1. ordered Ag2AuTa0.5Nb0.5Se3.5S0.5 (Pm, monoclinic): DFT-r2SCAN me* 0.41 m_0
2. MoW4Ta2 (R-3m, rhombohedral), uniaxially strained by +1.6% along [0001]: rev-vdW-DF2 N(E) within ~0.2 eV of EF 0.384 states/eV per atom, strain energy 3.470 meV per atom, uniaxial stress (+ tensile, − compressive) 3.947 GPa
3. ordered Ba0.75Sr0.25ZnIn (Pm, monoclinic): DFT-PBEsol mean atomic volume 27.4 Å³ per atom
4. IrCoW (Imm2, orthorhombic): DFT-PBEsol lowest zone-center optical phonon frequency (negative if imaginary) 121.1 1/cm
5. BaAlGaPo4 (I222): PET-MAD-S 1.6 (machine-learned potential) mean atomic volume 38.4 Å³ per atom
6. ordered InP0.5As0.5 (R3m, rhombohedral), +3% biaxial (0001) strain at constant perpendicular cell length: PBEsol+D3 strain energy 20.80 meV per atom, mean in-plane stress σ∥ (positive = tensile) 3.851 GPa
7. GaScInN3 (Imm2): mBEEF me* 0.16 m_0
8. Ga3RuSc3Ge2 (P-62m, hexagonal): SevenNet-0 (machine-learned potential) modulus of rigidity (Hill average) 27.01 GPa, aggregate Young's modulus Y (VRH) 74.19 GPa, elastic tensor component C11 119.2 GPa, elastic tensor component C12 76.93 GPa, elastic tensor component C13 86.26 GPa, elastic tensor component C33 152.6 GPa
9. ordered Mg0.25Hg0.5Zn0.25Te (P-4m2, tetragonal), at the lattice parameters of CdHg2ZnTe4: DFT (LDA) (remark: without LO-TO splitting) highest optical phonon frequency at Γ 274 1/cm
10. ordered Cd0.25Hg0.25Zn0.5Te (P3m1, trigonal): SCAN (remark: doubtful: it includes the strain energy of another functional's geometry) formation energy per atom -0.37 eV atom⁻¹
11. anti-CdCl2-type diyttrium carbide: DFT-r2SCAN elastic tensor component C13 22.88 GPa, elastic tensor component C33 115.7 GPa, elastic tensor component C44 13.87 GPa, ν_VRH 0.297, polycrystalline longitudinal sound velocity 4.879 km s⁻¹, transverse acoustic velocity vT in polycrystalline form 2.620 km s⁻¹
12. ordered Ba0.5Sr0.5Al2 (Imm2, orthorhombic): rev-vdW-DF2 (remark: doubtful: it includes the strain energy of another functional's geometry) formation energy per atom -0.32 eV atom⁻¹